Relaxed structures from a DFT study of these cases:
- an N vacancy with added 2 F near the interface of Si2N2O on Si(001)
- an N vacancy near the interface of Si2N2O on Si(001)

They can include metastable forms and reference structures, such as a clean host or a free molecule. Learned potentials proposed many of the starting structures, and made any amorphous part.

A periodic cell (F2H8N49O25Si161, charge +1), relaxed in r2SCAN:
245
Lattice="11.5491 0 0 0 11.5491 0 -0.0578 0.2343 28.0609" pbc="T T T"
O 7.334 7.485 0.11
N 11.358 0.215 0.179
N 3.54 3.263 0.354
Si 9.518 3.928 0.749
Si 6.559 11.473 0.705
Si 1.419 0.271 0.906
Si 5.124 3.679 0.941
Si 5.86 7.621 0.862
Si 1.363 7.698 0.89
Si 9.734 0.088 1.013
Si 10.482 7.792 0.988
Si 2.121 3.965 1.159
Si 1.914 9.746 2.024
Si 5.848 1.799 2.121
Si 9.626 5.874 2.099
Si 5.961 9.627 2.102
Si 5.582 5.701 2.192
Si 9.561 2.061 2.258
Si 9.773 9.655 2.257
Si 1.704 2.032 2.419
Si 1.933 5.936 2.365
Si 3.902 9.742 3.374
Si 3.836 1.904 3.494
Si 7.643 5.809 3.45
Si 7.657 1.984 3.6
Si 11.485 5.757 3.602
Si 7.794 9.604 3.565
Si 0.114 9.721 3.61
Si 11.39 2.026 3.747
Si 3.829 5.917 3.696
Si 3.845 3.872 4.872
Si 7.681 3.934 4.9
Si 7.69 7.697 4.915
Si 0.001 7.75 4.916
Si 3.871 7.887 4.909
Si 3.839 11.577 4.882
Si 7.713 11.568 4.907
Si 11.531 0.053 5.005
Si 11.491 3.933 5.051
Si 5.766 11.596 6.248
Si 1.939 0.063 6.294
Si 1.942 3.892 6.271
Si 5.752 3.933 6.252
Si 9.554 3.93 6.334
Si 9.618 7.744 6.289
Si 1.937 7.781 6.27
Si 5.769 7.794 6.289
Si 9.596 11.58 6.325
Si 1.932 1.992 7.643
Si 5.762 1.997 7.597
Si 1.953 5.827 7.607
Si 5.738 5.844 7.632
Si 9.591 1.984 7.65
Si 9.603 5.841 7.679
Si 1.911 9.691 7.655
Si 5.762 9.709 7.652
Si 9.589 9.668 7.68
Si -0.01 2.004 8.98
Si 3.851 2.022 8.988
Si 7.661 1.992 8.987
Si 0.026 5.809 8.974
Si 3.828 5.823 9.015
Si 7.661 5.849 9.003
Si -0.005 9.686 9.018
Si 3.838 9.712 9.024
Si 7.657 9.705 9.032
Si -0.005 0.099 10.344
Si 0.023 7.722 10.328
Si 3.833 7.757 10.342
Si 3.833 0.129 10.364
Si 7.639 0.1 10.375
Si 0.007 3.906 10.378
Si 3.819 3.908 10.408
Si 7.664 3.909 10.351
Si 7.662 7.766 10.359
Si 9.633 7.721 11.641
Si 1.912 0.184 11.726
Si 5.759 3.901 11.742
Si 9.6 3.899 11.697
Si 5.739 7.734 11.704
Si 1.928 7.767 11.714
Si 9.6 11.616 11.655
Si 5.722 0.15 11.766
Si 1.895 3.912 11.812
Si 9.67 9.661 12.939
Si 9.579 1.957 13.036
Si 9.582 5.83 13.037
Si 5.686 9.695 12.972
Si 1.904 9.765 12.962
Si 5.784 5.81 13.088
Si 1.944 5.875 13.137
Si 5.712 2.065 13.225
Si 1.868 2.021 13.273
Si 7.689 9.569 14.147
Si 3.765 9.749 14.345
Si 0.026 9.84 14.334
Si 11.502 5.98 14.398
Si 7.734 1.96 14.477
Si 11.372 1.972 14.541
Si 7.7 5.764 14.463
Si 3.903 5.866 14.503
Si 3.797 2.095 14.716
Si 7.713 11.393 15.537
Si 11.396 4.047 15.706
Si 7.597 7.78 15.656
Si 3.779 7.858 15.715
Si 11.446 7.992 15.684
Si 7.904 3.87 15.907
Si 3.884 11.556 15.854
Si 11.417 11.555 15.968
Si 3.972 4.13 16.138
F 1.297 3.814 16.424
Si 1.774 7.17 16.686
Si 5.903 10.755 16.836
Si 9.493 8.241 16.913
Si 1.913 0.452 17.006
Si 5.693 8.304 16.966
Si 5.99 3.676 17.209
Si 9.348 11.136 17.187
Si 9.783 4.399 17.355
O 9.204 1.027 18.022
N 1.679 6.153 18.097
N 9.059 9.601 18.074
Si 2.883 4.873 18.228
N 5.97 2.223 18.334
H 10.122 3.347 18.347
F 2.019 9.608 18.259
O 5.483 7.424 18.36
Si 9.736 6.581 18.452
N 6.268 4.732 18.626
Si 6.123 0.5 18.704
N 2.084 0.808 18.698
O 2.197 3.519 18.845
N 8.25 7.136 19.147
Si 5.501 6.106 19.304
Si 8.774 1.506 19.499
Si 8.286 8.843 19.491
N 4.842 11.068 19.501
Si 6.504 3.323 19.556
N 3.887 5.548 19.562
N 10.989 7.051 19.637
Si 1.962 2.211 19.736
Si 1.07 6.57 19.687
Si 3.325 0.171 19.774
Si 1.613 9.444 19.795
N 7.438 0.494 19.891
N 8.123 3.045 20
H 7.951 6.657 19.992
O 6.822 9.366 19.992
O 0.033 9.657 19.979
N 2.042 7.912 20.352
O 10.06 1.238 20.461
N 3.38 1.642 20.595
Si 10.811 8.4 20.719
Si 5.48 9.968 20.714
N 2.507 10.55 20.707
N 1.368 5.329 20.765
O 6.13 6.435 20.814
O 5.624 3.26 20.931
N 0.785 2.554 21
N 9.213 8.825 20.956
Si 3.083 5.44 21.062
N 4.688 8.593 21.44
Si 4.224 2.721 21.525
Si 7.42 0.354 21.594
Si 10.799 2.128 21.604
Si 8.353 3.292 21.704
O 9.966 3.534 21.805
N 3.101 3.913 21.783
Si 1.347 3.978 21.8
Si 3.045 8.094 21.796
N 5.908 11.176 21.934
Si 5.858 7.435 22.101
H 7.625 4.46 22.177
O 11.483 8.191 22.188
N 3.14 6.512 22.398
Si 2.339 10.708 22.381
N 8.603 10.989 22.381
N 7.934 1.79 22.519
Si 8.64 9.299 22.49
N 7.137 8.449 22.743
O 1.006 11.464 22.818
N 2.482 9.155 23.01
N 4.88 2.088 23.119
O 3.508 11.548 23.076
Si 5.061 0.25 23.224
N 10.675 1.452 23.221
H 5.802 2.522 23.268
Si 9.064 0.742 23.425
N 0.784 4.308 23.393
N 5.386 6.366 23.467
H 6.839 8.618 23.705
Si 11.053 8.068 23.751
Si 0.736 1.119 23.885
N 2.086 2.206 23.945
Si 3.772 5.961 23.932
O 7.926 6.069 23.883
N 10.482 6.499 23.95
N 9.704 9.143 23.916
Si 3.701 2.597 24.358
Si 11.255 5.084 24.36
N 3.457 4.317 24.454
Si 6.51 5.967 24.633
Si 2.118 9.299 24.678
H 6.556 11.045 24.748
Si 1.801 3.818 24.76
N 5.638 11.487 24.757
Si 9.175 5.942 24.852
N 0.807 8.148 24.881
H 1.608 10.617 24.89
N 8.5 11.584 24.949
N 9.845 4.35 25.021
O 6.543 4.465 25.243
N 3.205 6.825 25.32
Si 9.207 10.045 25.301
O 0.556 0.714 25.443
N 0.812 5.353 25.74
Si 1.523 6.905 25.832
O 6.421 7.125 25.779
O 3.338 9.329 25.8
N 4.119 1.981 25.916
Si 5.478 0.982 26.103
O 8.066 9.199 26.11
N 6.888 1.987 26.201
O 8.898 6.688 26.265
O 10.419 10.498 26.286
Si 8.283 1.008 26.433
N 9.816 1.754 26.354
N 1.652 3.15 26.381
Si 9.767 3.45 26.467
Si 10.996 0.48 26.565
Si 6.894 3.655 26.635
Si 7.682 7.716 26.621
Si 3.524 7.938 26.634
Si 2.959 2.354 27.169
Si 0.837 4.351 27.292
N 8.387 3.912 27.39
N 1.979 7.542 27.372
O 5.484 11.651 27.464
O 5.782 4.261 27.592
H 10.016 8.173 27.638
N 10.799 4.035 27.691
O 4.69 8.005 27.715
O 2.458 0.924 27.795
N 8.164 0.285 28.035

A periodic cell (F2H8N49O25Si161, charge +3), relaxed in r2SCAN:
245
Lattice="11.5491 0 0 0 11.5491 0 -0.0578 0.2343 28.0609" pbc="T T T"
O 7.327 7.51 0.114
N 11.347 0.217 0.19
N 3.523 3.275 0.371
Si 9.508 3.937 0.74
Si 6.555 11.477 0.692
Si 1.408 0.282 0.898
Si 5.107 3.681 0.95
Si 5.857 7.625 0.862
Si 1.371 7.699 0.882
Si 9.724 0.09 1.007
Si 10.481 7.794 0.991
Si 2.102 3.977 1.156
Si 1.911 9.747 2.033
Si 5.832 1.795 2.138
Si 9.624 5.874 2.111
Si 5.95 9.63 2.112
Si 5.587 5.703 2.208
Si 9.553 2.068 2.264
Si 9.77 9.653 2.264
Si 1.7 2.041 2.429
Si 1.931 5.941 2.375
Si 3.897 9.738 3.382
Si 3.827 1.889 3.506
Si 7.643 5.8 3.461
Si 7.651 1.97 3.604
Si 11.482 5.755 3.609
Si 7.787 9.598 3.564
Si 0.112 9.714 3.615
Si 3.829 5.908 3.703
Si 11.384 2.014 3.753
Si 3.842 3.861 4.891
Si 7.675 3.922 4.916
Si -0.004 7.739 4.932
Si 7.688 7.687 4.925
Si 3.866 7.878 4.924
Si 3.843 11.565 4.904
Si 7.712 11.553 4.92
Si 11.536 11.59 5.019
Si 11.492 3.926 5.064
Si 1.94 3.873 6.287
Si 5.752 3.912 6.268
Si 9.551 3.908 6.343
Si 9.611 7.729 6.301
Si 1.933 7.765 6.282
Si 5.768 7.782 6.296
Si 1.942 11.595 6.307
Si 5.771 11.584 6.265
Si 9.598 11.558 6.33
Si 5.771 1.979 7.622
Si 1.947 5.812 7.625
Si 5.74 5.83 7.643
Si 1.938 1.968 7.66
Si 9.6 1.955 7.656
Si 9.594 5.82 7.693
Si 9.592 9.648 7.693
Si 1.915 9.671 7.669
Si 5.766 9.692 7.667
Si -0.007 1.977 8.984
Si 3.86 1.997 9.004
Si 7.682 1.967 9.001
Si 0.016 5.78 8.981
Si 3.832 5.797 9.024
Si 7.652 5.814 9.027
Si -0.004 9.664 9.026
Si 3.842 9.693 9.034
Si 7.662 9.683 9.044
Si 0.022 7.696 10.328
Si 3.844 7.734 10.348
Si -0.001 11.622 10.349
Si 3.838 0.1 10.377
Si 0.004 3.872 10.376
Si 3.828 3.881 10.416
Si 7.679 3.869 10.378
Si 7.674 7.745 10.37
Si 7.646 11.619 10.387
Si 1.914 0.158 11.732
Si 9.62 3.894 11.726
Si 1.929 7.731 11.708
Si 5.748 7.694 11.719
Si 9.642 7.71 11.66
Si 9.609 11.599 11.668
Si 5.729 0.112 11.785
Si 5.764 3.813 11.762
Si 1.893 3.868 11.798
Si 1.9 9.729 12.947
Si 9.556 1.942 13.043
Si 9.685 9.648 12.96
Si 5.699 9.662 12.993
Si 5.857 5.738 13.056
Si 1.962 5.82 13.108
Si 9.645 5.833 13.078
Si 1.859 1.993 13.271
Si 5.665 1.985 13.288
Si 7.708 9.559 14.173
Si 3.75 9.674 14.342
Si 3.958 5.67 14.395
Si 0.016 6.004 14.439
Si 0.046 9.83 14.357
Si 7.719 1.939 14.503
Si 11.357 2.006 14.523
Si 7.746 5.741 14.483
Si 3.725 1.962 14.799
Si 3.933 7.658 15.515
Si 7.61 11.384 15.561
Si 11.408 4.061 15.725
Si 7.707 7.764 15.67
Si 0.109 8.01 15.776
Si 7.923 3.852 15.93
Si 11.342 11.61 15.911
Si 3.663 11.381 15.978
Si 3.962 4.043 16.138
F 1.312 3.76 16.404
Si 5.746 8.235 16.91
Si 9.619 8.239 16.92
Si 5.794 10.723 16.854
Si 2.118 7.538 16.979
Si 5.99 3.648 17.215
Si 9.3 11.161 17.169
Si 9.799 4.404 17.388
Si 1.615 11.372 17.408
F 2.922 8.645 17.869
O 9.191 1.035 18.021
N 1.735 6.214 18.05
N 9.123 9.612 18.042
Si 2.887 4.906 18.214
N 5.964 2.209 18.33
O 5.526 7.394 18.308
O 1.061 10.075 18.309
H 10.17 3.34 18.354
Si 9.772 6.601 18.488
N 6.268 4.718 18.609
Si 6.08 0.49 18.729
N 2.108 0.883 18.666
O 2.177 3.573 18.828
N 8.285 7.174 19.157
Si 5.516 6.102 19.287
Si 8.762 1.512 19.505
N 3.902 5.564 19.541
Si 8.337 8.881 19.486
N 4.79 11.069 19.537
Si 6.497 3.316 19.557
N 11.03 7.123 19.61
Si 1.964 2.254 19.71
Si 1.109 6.632 19.662
Si 3.259 0.178 19.81
N 7.418 0.503 19.892
Si 1.235 9.539 19.86
N 8.118 3.054 19.99
H 7.958 6.698 19.993
O 6.854 9.392 19.971
N 2.008 8.014 20.296
O 10.06 1.255 20.457
N 3.371 1.676 20.58
N 1.379 5.372 20.73
Si 10.936 8.503 20.72
Si 5.498 9.976 20.709
N 2.306 10.616 20.69
O 6.139 6.446 20.789
O 5.619 3.269 20.929
N 9.313 8.945 20.91
N 0.779 2.597 20.982
Si 3.093 5.469 21.041
N 4.697 8.612 21.411
Si 4.211 2.741 21.523
Si 7.415 0.373 21.604
Si 10.799 2.163 21.597
Si 8.345 3.317 21.697
Si 3.029 8.148 21.731
O 9.957 3.564 21.789
N 3.097 3.946 21.773
Si 1.339 4.026 21.776
N 5.919 11.174 21.945
Si 5.865 7.452 22.074
H 7.615 4.49 22.157
O 11.487 8.182 22.227
N 3.146 6.562 22.355
Si 2.283 10.729 22.372
N 8.614 11.024 22.379
N 7.924 1.819 22.516
Si 8.681 9.335 22.456
N 7.19 8.437 22.683
O 0.959 11.451 22.885
N 2.498 9.182 22.997
O 3.486 11.598 22.964
N 4.876 2.102 23.122
Si 5.033 0.263 23.202
N 10.668 1.501 23.224
H 5.8 2.533 23.266
Si 9.059 0.776 23.424
N 0.78 4.351 23.379
N 5.386 6.394 23.451
H 6.977 8.511 23.678
Si 11.05 8.097 23.778
Si 0.718 1.146 23.901
Si 3.762 5.998 23.896
O 7.916 6.082 23.904
N 9.701 9.175 23.914
N 2.075 2.229 23.95
N 10.472 6.532 23.99
Si 3.695 2.626 24.354
N 3.451 4.349 24.435
Si 11.244 5.108 24.357
Si 6.491 5.981 24.633
Si 1.797 3.849 24.743
Si 2.15 9.321 24.67
H 6.244 10.763 24.849
N 5.551 11.496 24.76
Si 9.165 5.96 24.873
N 0.814 8.192 24.896
H 1.682 10.653 24.907
N 8.495 11.615 24.945
N 9.838 4.366 25.027
O 6.515 4.483 25.255
N 3.197 6.839 25.306
Si 9.185 10.072 25.29
O 0.543 0.735 25.461
N 0.802 5.378 25.742
Si 1.518 6.93 25.822
O 6.399 7.141 25.783
O 3.37 9.331 25.802
N 4.116 2.023 25.922
Si 5.458 1 26.099
O 8.038 9.219 26.096
N 6.873 2 26.209
O 8.878 6.703 26.287
O 10.387 10.511 26.304
Si 8.269 1.02 26.419
N 9.803 1.768 26.382
N 1.649 3.181 26.376
Si 9.759 3.464 26.466
Si 10.976 0.488 26.566
Si 6.881 3.668 26.636
Si 7.662 7.736 26.616
Si 3.532 7.935 26.625
Si 2.948 2.377 27.159
Si 0.826 4.376 27.279
N 8.377 3.926 27.394
N 1.986 7.544 27.374
O 5.477 11.657 27.46
O 5.779 4.262 27.615
H 10.009 8.173 27.645
N 10.793 4.049 27.697
O 4.679 7.99 27.733
O 2.449 0.95 27.803
N 8.154 0.292 28.042

A periodic cell (F2H8N49O25Si161, charge +2, net moment 1 μB), relaxed in r2SCAN:
245
Lattice="11.5491 0 0 0 11.5491 0 -0.0578 0.2343 28.0609" pbc="T T T"
O 7.333 7.483 0.109
N 11.357 0.215 0.179
N 3.539 3.261 0.356
Si 9.516 3.928 0.748
Si 6.559 11.472 0.705
Si 1.417 0.27 0.906
Si 5.123 3.679 0.941
Si 5.861 7.618 0.863
Si 1.364 7.696 0.893
Si 9.734 0.088 1.013
Si 10.482 7.793 0.989
Si 2.121 3.964 1.161
Si 1.914 9.746 2.025
Si 5.848 1.799 2.12
Si 9.627 5.874 2.099
Si 5.961 9.627 2.1
Si 5.583 5.7 2.193
Si 9.561 2.062 2.257
Si 9.773 9.657 2.257
Si 1.703 2.032 2.421
Si 1.934 5.935 2.368
Si 7.644 5.81 3.449
Si 3.905 9.745 3.374
Si 3.837 1.906 3.493
Si 7.657 1.985 3.598
Si 11.485 5.757 3.603
Si 7.794 9.605 3.563
Si 0.114 9.723 3.61
Si 11.389 2.029 3.749
Si 3.832 5.918 3.698
Si 3.848 3.873 4.872
Si 7.683 3.935 4.897
Si 7.691 7.699 4.911
Si 0.002 7.752 4.914
Si 3.874 7.891 4.908
Si 3.842 11.581 4.883
Si 7.715 11.57 4.905
Si 11.532 0.055 5.006
Si 11.491 3.935 5.054
Si 5.772 0.054 6.249
Si 1.942 0.066 6.292
Si 1.944 3.893 6.27
Si 5.756 3.934 6.251
Si 9.551 3.933 6.335
Si 9.618 7.747 6.285
Si 1.939 7.784 6.267
Si 5.773 7.799 6.287
Si 9.595 11.584 6.325
Si 1.936 1.995 7.642
Si 5.772 2.004 7.602
Si 1.956 5.83 7.602
Si 5.743 5.848 7.627
Si 9.59 1.988 7.652
Si 9.601 5.847 7.677
Si 1.914 9.694 7.651
Si 5.767 9.716 7.651
Si 9.59 9.67 7.677
Si -0.009 2.007 8.975
Si 3.858 2.024 8.985
Si 7.669 2.002 9.005
Si 0.026 5.812 8.964
Si 3.834 5.825 9.007
Si 7.661 5.859 9.006
Si -0.004 9.692 9.01
Si 3.842 9.716 9.018
Si 7.661 9.715 9.032
Si -0.007 0.102 10.337
Si 0.02 7.725 10.313
Si 3.839 7.758 10.333
Si 3.841 0.131 10.359
Si 7.651 0.102 10.385
Si 0.01 3.912 10.368
Si 3.828 3.912 10.401
Si 7.677 3.928 10.368
Si 7.656 7.779 10.359
Si 9.634 7.74 11.633
Si 1.914 0.192 11.708
Si 5.761 3.908 11.748
Si 9.622 3.917 11.713
Si 5.733 7.745 11.714
Si 1.927 7.768 11.692
Si 9.614 11.637 11.673
Si 5.726 0.143 11.769
Si 1.9 3.907 11.793
Si 9.661 9.669 12.944
Si 1.894 9.766 12.933
Si 9.588 5.863 13.045
Si 5.679 9.698 13
Si 9.618 1.981 13.062
Si 5.797 5.819 13.1
Si 1.947 5.875 13.105
Si 5.753 2.063 13.215
Si 1.883 2.023 13.251
Si 7.687 9.57 14.161
Si 0.034 9.849 14.319
Si 3.723 9.767 14.347
Si -0.027 5.952 14.391
Si 7.763 1.963 14.489
Si 3.892 5.829 14.483
Si 7.712 5.751 14.484
Si 11.417 2.013 14.569
Si 3.839 2.09 14.651
Si 7.703 11.395 15.544
Si 11.453 4.087 15.743
Si 3.781 7.838 15.684
Si 7.602 7.771 15.658
Si 11.436 7.994 15.672
Si 7.911 3.859 15.935
Si 11.396 11.549 15.949
Si 3.866 11.571 15.851
Si 3.931 4.101 16.112
F 1.788 2.165 16.639
Si 1.782 7.337 16.818
Si 5.88 10.772 16.828
Si 9.489 8.208 16.933
Si 1.879 0.588 17.042
Si 5.69 8.287 16.971
Si 5.966 3.671 17.211
Si 9.338 11.14 17.187
Si 9.815 4.378 17.373
O 9.203 1.026 18.022
N 1.675 6.18 18.078
N 9.062 9.588 18.06
Si 2.864 4.858 18.224
F 1.992 9.557 18.238
N 5.951 2.22 18.334
H 10.14 3.337 18.379
O 5.463 7.423 18.363
Si 9.731 6.555 18.474
N 6.252 4.729 18.62
Si 6.109 0.498 18.711
N 2.054 0.767 18.75
O 2.152 3.521 18.84
N 8.242 7.129 19.146
Si 5.487 6.098 19.304
Si 8.769 1.506 19.5
N 3.868 5.54 19.544
Si 8.283 8.839 19.49
N 4.831 11.059 19.499
Si 6.496 3.321 19.556
N 10.981 7.051 19.644
Si 1.952 2.203 19.749
Si 1.055 6.568 19.71
Si 1.607 9.443 19.804
Si 3.316 11.71 19.797
N 7.43 0.493 19.886
N 8.115 3.046 19.993
H 7.927 6.655 19.989
O 6.816 9.363 19.972
O 0.028 9.656 19.967
N 2.038 7.906 20.346
O 10.055 1.237 20.458
N 3.383 1.644 20.593
Si 10.804 8.408 20.725
Si 5.478 9.962 20.715
N 2.516 10.523 20.722
N 1.361 5.319 20.76
O 6.115 6.425 20.81
O 5.618 3.265 20.93
N 0.78 2.549 21.008
N 9.207 8.829 20.952
Si 3.077 5.433 21.058
N 4.687 8.585 21.434
Si 4.225 2.718 21.534
Si 7.415 0.353 21.593
Si 10.791 2.125 21.607
Si 8.347 3.292 21.702
O 9.961 3.532 21.798
N 3.096 3.908 21.776
Si 1.343 3.969 21.809
Si 3.046 8.091 21.799
N 5.904 11.173 21.93
Si 5.853 7.426 22.103
H 7.62 4.462 22.172
O 11.482 8.202 22.188
N 3.14 6.506 22.389
Si 2.336 10.695 22.396
N 8.599 10.989 22.378
N 7.929 1.789 22.513
Si 8.634 9.299 22.493
N 7.132 8.446 22.734
O 1.003 11.459 22.815
N 2.485 9.143 23.02
N 4.879 2.086 23.121
O 3.507 11.546 23.071
Si 5.059 0.245 23.226
N 10.671 1.449 23.219
H 5.799 2.52 23.275
Si 9.059 0.74 23.427
N 0.78 4.309 23.394
N 5.382 6.363 23.466
H 6.834 8.611 23.698
Si 11.049 8.07 23.756
Si 0.733 1.115 23.885
N 2.081 2.206 23.941
Si 3.769 5.958 23.933
O 7.921 6.07 23.879
N 10.478 6.499 23.944
N 9.698 9.143 23.915
Si 3.696 2.594 24.362
N 3.454 4.315 24.449
Si 11.25 5.085 24.361
Si 6.508 5.966 24.634
Si 2.117 9.293 24.689
Si 1.797 3.819 24.764
Si 9.171 5.943 24.849
H 6.546 11.029 24.756
N 5.634 11.482 24.758
N 0.8 8.149 24.887
H 1.614 10.616 24.885
N 8.495 11.584 24.948
N 9.841 4.351 25.019
O 6.541 4.464 25.241
N 3.199 6.826 25.316
Si 9.202 10.046 25.303
O 0.555 0.71 25.441
N 0.811 5.349 25.737
Si 1.519 6.903 25.834
O 6.418 7.126 25.776
O 3.335 9.327 25.81
N 4.116 1.978 25.917
Si 5.476 0.98 26.105
O 8.06 9.2 26.109
N 6.886 1.986 26.199
O 8.895 6.69 26.26
O 10.416 10.498 26.284
Si 8.282 1.009 26.433
N 9.816 1.754 26.351
N 1.651 3.149 26.382
Si 9.764 3.451 26.466
Si 10.994 0.479 26.565
Si 6.892 3.655 26.635
Si 7.678 7.716 26.62
Si 3.522 7.932 26.639
Si 2.958 2.352 27.172
Si 0.835 4.348 27.295
N 8.385 3.911 27.39
N 1.977 7.534 27.374
O 5.483 11.649 27.465
O 5.779 4.262 27.59
H 10.017 8.173 27.638
N 10.797 4.036 27.69
O 4.689 7.996 27.718
O 2.457 0.923 27.798
N 8.164 0.286 28.035

A periodic cell (F2H8N49O25Si161, charge +2, net moment 1 μB), relaxed in r2SCAN:
245
Lattice="11.5491 0 0 0 11.5491 0 -0.0578 0.2343 28.0609" pbc="T T T"
O 7.327 7.507 0.112
N 11.348 0.216 0.187
N 3.528 3.274 0.366
Si 9.51 3.935 0.743
Si 6.552 11.476 0.696
Si 1.411 0.28 0.9
Si 5.112 3.683 0.948
Si 5.856 7.624 0.864
Si 1.371 7.699 0.885
Si 9.724 0.089 1.009
Si 10.483 7.792 0.989
Si 2.107 3.974 1.159
Si 1.912 9.747 2.027
Si 5.836 1.796 2.129
Si 9.625 5.874 2.107
Si 5.952 9.629 2.107
Si 5.585 5.702 2.203
Si 9.554 2.063 2.26
Si 9.77 9.653 2.26
Si 1.7 2.037 2.425
Si 1.932 5.939 2.373
Si 3.899 9.736 3.381
Si 3.83 1.893 3.502
Si 7.644 5.801 3.458
Si 7.652 1.972 3.601
Si 11.484 5.752 3.608
Si 7.789 9.595 3.564
Si 0.112 9.712 3.612
Si 3.83 5.908 3.703
Si 11.385 2.015 3.751
Si 3.845 3.861 4.884
Si 7.678 3.921 4.908
Si -0.003 7.739 4.927
Si 7.688 7.687 4.922
Si 3.869 7.878 4.92
Si 3.842 11.567 4.896
Si 7.713 11.553 4.913
Si 11.535 11.589 5.011
Si 11.492 3.924 5.059
Si 1.942 3.874 6.281
Si 5.755 3.914 6.263
Si 9.552 3.91 6.34
Si 9.613 7.726 6.299
Si 1.935 7.765 6.279
Si 5.769 7.781 6.296
Si 1.942 11.594 6.302
Si 5.772 11.583 6.26
Si 9.598 11.557 6.326
Si 5.774 1.98 7.615
Si 1.95 5.81 7.619
Si 5.741 5.828 7.641
Si 1.939 1.971 7.652
Si 9.6 1.956 7.65
Si 9.595 5.818 7.692
Si 9.592 9.648 7.69
Si 1.915 9.673 7.665
Si 5.766 9.693 7.664
Si -0.006 1.976 8.98
Si 3.861 1.997 8.997
Si 7.683 1.965 8.999
Si 0.019 5.78 8.979
Si 3.833 5.797 9.021
Si 7.654 5.815 9.027
Si -0.002 9.663 9.024
Si 3.842 9.692 9.032
Si 7.662 9.682 9.043
Si 0.023 7.695 10.329
Si 3.843 7.732 10.347
Si 0 11.623 10.348
Si 3.839 0.103 10.375
Si 0.006 3.871 10.375
Si 3.83 3.88 10.414
Si 7.679 3.868 10.377
Si 7.672 7.744 10.371
Si 7.647 11.62 10.389
Si 1.915 0.156 11.731
Si 9.622 3.892 11.726
Si 1.93 7.731 11.709
Si 5.746 7.697 11.719
Si 9.643 7.71 11.661
Si 9.611 11.597 11.669
Si 5.727 0.111 11.784
Si 5.765 3.812 11.761
Si 1.895 3.866 11.798
Si 1.901 9.729 12.95
Si 9.558 1.94 13.046
Si 9.684 9.648 12.965
Si 5.697 9.661 12.995
Si 5.855 5.738 13.056
Si 1.961 5.82 13.109
Si 9.643 5.833 13.078
Si 1.86 1.991 13.274
Si 5.667 1.986 13.291
Si 7.704 9.56 14.171
Si 3.751 9.673 14.342
Si 3.959 5.669 14.395
Si 0.015 6 14.441
Si 0.047 9.828 14.356
Si 7.72 1.937 14.502
Si 11.36 2.003 14.525
Si 7.744 5.742 14.482
Si 3.726 1.958 14.799
Si 3.932 7.656 15.518
Si 7.617 11.381 15.566
Si 11.408 4.058 15.726
Si 7.707 7.767 15.669
Si 0.109 8.01 15.776
Si 7.923 3.851 15.929
Si 11.345 11.606 15.917
Si 3.665 11.377 15.983
Si 3.964 4.042 16.137
F 1.311 3.762 16.41
Si 5.748 8.235 16.909
Si 9.618 8.238 16.92
Si 5.796 10.723 16.851
Si 2.116 7.536 16.976
Si 5.992 3.649 17.21
Si 9.304 11.161 17.165
Si 9.799 4.403 17.386
Si 1.622 11.372 17.402
F 2.92 8.641 17.873
O 9.195 1.035 18.023
N 9.125 9.612 18.046
N 1.733 6.213 18.052
Si 2.887 4.905 18.209
N 5.963 2.209 18.332
O 5.526 7.396 18.312
O 1.063 10.078 18.311
H 10.159 3.34 18.358
Si 9.77 6.601 18.484
N 6.267 4.718 18.61
Si 6.08 0.489 18.724
N 2.109 0.884 18.668
O 2.177 3.575 18.834
N 8.286 7.173 19.162
Si 5.515 6.102 19.286
Si 8.762 1.512 19.503
N 3.901 5.565 19.54
Si 8.339 8.882 19.484
N 4.79 11.071 19.54
Si 6.495 3.316 19.555
N 11.03 7.123 19.61
Si 1.963 2.253 19.71
Si 1.108 6.631 19.659
Si 3.259 0.178 19.809
N 7.418 0.503 19.893
Si 1.237 9.54 19.858
N 8.116 3.053 19.992
H 7.962 6.7 20.001
O 6.856 9.391 19.978
N 2.007 8.014 20.297
O 10.058 1.256 20.46
N 3.369 1.675 20.585
N 1.377 5.374 20.732
Si 10.937 8.503 20.718
Si 5.498 9.978 20.709
N 2.309 10.614 20.691
O 6.136 6.445 20.791
O 5.618 3.27 20.929
N 9.315 8.947 20.909
N 0.777 2.598 20.983
Si 3.092 5.47 21.039
N 4.697 8.614 21.413
Si 4.21 2.743 21.523
Si 7.415 0.373 21.603
Si 10.797 2.164 21.599
Si 8.343 3.316 21.697
Si 3.028 8.149 21.73
O 9.955 3.565 21.791
N 3.097 3.948 21.773
Si 1.34 4.026 21.776
N 5.919 11.175 21.946
Si 5.864 7.453 22.074
H 7.614 4.488 22.158
O 11.487 8.18 22.226
N 3.147 6.563 22.354
Si 2.284 10.729 22.372
N 8.613 11.025 22.379
N 7.923 1.819 22.518
Si 8.682 9.335 22.454
N 7.191 8.435 22.684
O 0.96 11.454 22.882
N 2.495 9.181 22.997
O 3.485 11.595 22.972
N 4.874 2.104 23.121
Si 5.033 0.265 23.202
N 10.667 1.501 23.225
H 5.797 2.534 23.266
Si 9.057 0.776 23.426
N 0.781 4.352 23.379
N 5.386 6.394 23.451
H 6.986 8.5 23.681
Si 11.049 8.094 23.777
Si 0.718 1.148 23.901
N 2.075 2.231 23.949
Si 3.763 5.999 23.896
O 7.917 6.079 23.901
N 9.701 9.174 23.912
N 10.471 6.53 23.989
Si 3.693 2.626 24.355
N 3.451 4.349 24.434
Si 11.245 5.107 24.358
Si 6.492 5.979 24.631
Si 1.796 3.851 24.747
Si 2.146 9.318 24.669
H 6.277 10.792 24.834
N 5.556 11.498 24.759
Si 9.165 5.956 24.872
N 0.813 8.188 24.895
H 1.673 10.649 24.904
N 8.492 11.613 24.945
N 9.839 4.363 25.025
O 6.518 4.48 25.251
N 3.197 6.842 25.303
Si 9.186 10.071 25.289
O 0.544 0.736 25.46
N 0.804 5.376 25.741
Si 1.519 6.929 25.824
O 6.402 7.14 25.779
O 3.366 9.332 25.801
N 4.115 2.02 25.92
Si 5.46 1 26.1
O 8.041 9.215 26.094
N 6.874 2 26.206
O 8.878 6.699 26.285
O 10.391 10.511 26.297
Si 8.269 1.019 26.424
N 9.803 1.766 26.376
N 1.65 3.18 26.376
Si 9.76 3.462 26.466
Si 10.978 0.488 26.568
Si 6.882 3.668 26.636
Si 7.664 7.733 26.617
Si 3.531 7.937 26.626
Si 2.95 2.376 27.162
Si 0.828 4.373 27.284
N 8.378 3.925 27.392
N 1.986 7.544 27.373
O 5.478 11.656 27.457
O 5.779 4.268 27.609
H 10.014 8.172 27.641
N 10.793 4.048 27.694
O 4.682 7.993 27.727
O 2.448 0.947 27.797
N 8.154 0.29 28.038
